{"formula": "Cs2UOCl5", "sg": "I4mm, tetragonal", "xc": "HSE06 hybrid DFT", "sizes of the largest moments within atomic spheres (U) [μB]": 0.77}
{"formula": "ScTiO3", "sg": "R-3", "xc": "HSE06 hybrid DFT", "sizes of the largest moments within atomic spheres (Ti) [μB]": 0.68}
{"formula": "Ta(O2)F5", "sg": "Imm2, orthorhombic", "xc": "HSE06 hybrid DFT", "sizes of the largest moments within atomic spheres (O) [μB]": 0.57}
{"formula": "Sr2CuF6", "sg": "I4/mmm, tetragonal", "xc": "HSE06 hybrid DFT", "sizes of the largest moments within atomic spheres (Cu) [μB]": 0.81}
{"formula": "C18H22CuN4O8", "sg": "P-1", "xc": "HSE06 hybrid DFT", "sizes of the largest moments within atomic spheres (Cu) [μB]": 0.73}
{"formula": "Rb2WCl4F2", "sg": "C2/m, monoclinic", "xc": "HSE06 hybrid DFT", "sizes of the largest moments within atomic spheres (W) [μB]": 0.85}
{"formula": "Ag3CrF6", "sg": "R-3c, rhombohedral", "xc": "HSE06 hybrid DFT", "sizes of the largest moments within atomic spheres (Cr) [μB]": 2.44}
{"formula": "Cs2NaCrBr6", "sg": "P-3m1, trigonal", "xc": "HSE06 hybrid DFT", "sizes of the largest moments within atomic spheres (Cr) [μB]": 2.95}
{"formula": "Ba2InZrSe5", "sg": "Cmc21, orthorhombic", "xc": "HSE06 hybrid DFT", "sizes of the largest moments within atomic spheres (Zr) [μB]": 0.45}
{"formula": "Pb2Cu3B4O11", "sg": "P2/c", "xc": "HSE06 hybrid DFT", "sizes of the largest moments within atomic spheres (Cu) [μB]": 0.74}
{"formula": "TlNi2IrO6", "sg": "R3", "xc": "HSE06 hybrid DFT", "sizes of the largest moments within atomic spheres (Ni) [μB]": 1.67, "sizes of the largest moments within atomic spheres (Ir) [μB]": 0.84}
{"formula": "Cs3RuF6", "sg": "C2/m, monoclinic", "xc": "HSE06 hybrid DFT", "sizes of the largest moments within atomic spheres (Ru) [μB]": 0.67}
{"formula": "LiCrSnCl6", "sg": "P-31c, trigonal", "xc": "HSE06 hybrid DFT", "sizes of the largest moments within atomic spheres (Cr) [μB]": 2.78}
{"formula": "C14H8Br2N2O2Re", "sg": "P-1", "xc": "HSE06 hybrid DFT", "sizes of the largest moments within atomic spheres (Re) [μB]": 0.34}
{"formula": "Rb2NaMnO4", "sg": "P21/m", "xc": "HSE06 hybrid DFT", "sizes of the largest moments within atomic spheres (Mn) [μB]": 1.56}
{"formula": "Bi2NiF8", "sg": "C2/m", "xc": "HSE06 hybrid DFT", "sizes of the largest moments within atomic spheres (Ni) [μB]": 1.77}
{"formula": "C12H16Cl4CuN2", "sg": "C2/c", "xc": "HSE06 hybrid DFT", "sizes of the largest moments within atomic spheres (Cu) [μB]": 0.67}
{"formula": "KMnGa2(PO4)3·2H2O", "sg": "C2/c, monoclinic", "xc": "HSE06 hybrid DFT", "sizes of the largest moments within atomic spheres (Mn) [μB]": 4.19}
{"formula": "Mg14NiFeO16", "sg": "P4/mmm, tetragonal", "xc": "HSE06 hybrid DFT", "sizes of the largest moments within atomic spheres (Fe) [μB]": 3.44, "sizes of the largest moments within atomic spheres (Ni) [μB]": 1.69}
{"formula": "KMnP4O12", "sg": "C2/m, monoclinic", "xc": "HSE06 hybrid DFT", "sizes of the largest moments within atomic spheres (Mn) [μB]": 3.33}
{"formula": "Ce4O4S3", "sg": "Pbam, orthorhombic", "xc": "HSE06 hybrid DFT", "sizes of the largest moments within atomic spheres (Ce) [μB]": 0.93}
{"formula": "LuCo(CO3)2", "sg": "R-3", "xc": "HSE06 hybrid DFT", "sizes of the largest moments within atomic spheres (Co) [μB]": 1.88}
{"formula": "Rb4NaCe3Te8", "sg": "R-3m, rhombohedral", "xc": "HSE06 hybrid DFT", "sizes of the largest moments within atomic spheres (Ce) [μB]": 1.01, "sizes of the largest moments within atomic spheres (Te) [μB]": 0.21}
{"formula": "CsNiPdF6", "sg": "C2, monoclinic", "xc": "HSE06 hybrid DFT", "sizes of the largest moments within atomic spheres (Ni) [μB]": 1.75, "sizes of the largest moments within atomic spheres (Pd) [μB]": 0.62, "sizes of the largest moments within atomic spheres (F) [μB]": 0.15}
{"formula": "Ba2LaWO6", "sg": "C2/m, monoclinic", "xc": "HSE06 hybrid DFT", "sizes of the largest moments within atomic spheres (W) [μB]": 0.40}
{"formula": "NiPaF6", "sg": "Fm-3m, cubic", "xc": "HSE06 hybrid DFT", "sizes of the largest moments within atomic spheres (Ni) [μB]": 1.77, "sizes of the largest moments within atomic spheres (Pa) [μB]": 0.81}
{"formula": "Li4FeTaO6", "sg": "C2", "xc": "HSE06 hybrid DFT", "sizes of the largest moments within atomic spheres (Fe) [μB]": 4.02, "sizes of the largest moments within atomic spheres (O) [μB]": 0.12}
{"formula": "Na2InVCl6", "sg": "P1, triclinic", "xc": "HSE06 hybrid DFT", "sizes of the largest moments within atomic spheres (V) [μB]": 1.76}
{"formula": "Li3MnAl2O6", "sg": "P-1, triclinic", "xc": "HSE06 hybrid DFT", "sizes of the largest moments within atomic spheres (Mn) [μB]": 3.25}
{"formula": "SrMnSi2O6", "sg": "C2/c, monoclinic", "xc": "HSE06 hybrid DFT", "sizes of the largest moments within atomic spheres (Mn) [μB]": 4.27}
{"formula": "K2TlCuCl5", "sg": "P4/mmm", "xc": "HSE06 hybrid DFT", "sizes of the largest moments within atomic spheres (Cu) [μB]": 0.57, "sizes of the largest moments within atomic spheres (Cl) [μB]": 0.10}
{"formula": "MnPtCl6", "sg": "C2, monoclinic", "xc": "HSE06 hybrid DFT", "sizes of the largest moments within atomic spheres (Mn) [μB]": 4.48}